First-principles data

At the DD-PBE0 on HSE06 geometries level, Sc_Hf–V_O in monoclinic hafnium(IV) oxide in P2_1/c, monoclinic (charge +2, spin 1/2, on the O site with 3 Hf at a mean 2.08 Å, about C1 symmetry, nucleus: Hf with 7 O at 2.04 to 2.31 Å, 2.31 Å from the atom with the most spin) (remark: the isotropic part lacks core polarization) shows an A_iso(¹⁷⁷Hf) of -15.2 MHz and a ¹⁷⁷Hf anisotropic hyperfine parameter b (A∥ = a + 2b) of -0.48 MHz.